| Compound | System | Theory | Remark | Result |
|---|---|---|---|---|
| an isolated pair of neutral Li and Br atoms | lowest electronic state found, the interaction energy over the bare nuclei's repulsion | scalar-relativistic r2SCAN | not checked against measurements | screening function at an interatomic distance of 0.8 Å 0.0310; screening function at an interatomic distance of 0.9 Å 0.0235; screening function at an interatomic distance of 1 Å 0.0178; screening function at an interatomic distance of 1.1 Å 0.0130; screening function at an interatomic distance of 1.2 Å 0.00881; screening function at an interatomic distance of 1.3 Å 0.00529 |
| amorphous hydrogenated silicon nitride (SiN:H) with 20 atomic percent hydrogen (simulation cell Si44N62H26) | reaction Si-H + H2 → Si-H + H2 of one molecule with one Si-H bond, at one 1.48 Å bond picked for a low transition state, with the attacked Si bonded to 1 H and 3 N, and the leaving H to 1 Si, at the transition state | r2SCAN+rVV10 | the glass is a bond-switching model; other bonds change too | imaginary frequency (rest of the glass fixed) 608 cm^-1; Si–H distance for the scissile bond (attacked to departing atom) 1.72 angstrom; distance of the molecule's attacking hydrogen atom from the attacked silicon atom 2.25 angstrom; H···H distance (attacking atom of the molecule to transferred atom) 1.19 angstrom; H···H separation (leaving atom to transferred atom) 0.90 angstrom |
| B4 ZnO | Ca-for-Zn substitution, neutral, 1e20 defects/cm³, averaged over directions | r2SCAN + T-matrix and Boltzmann transport | this method missed its lab check | κL at 200 K 57.6 W/(m K); κL at 400 K 27.6 W/(m K); κL at 600 K 17.5 W/(m K) |
| SiCl2 on Co/Si-terminated CoSi2(110) | - | rev-vdW-DF2 | - | shortest interfacial Si–Co bond, adsorbate Si to surface Co 2.20 angstrom; shortest adsorbate-surface Si-Si bond length 2.42 angstrom; longest Cl–Si bond in the adsorbed species 2.09 angstrom |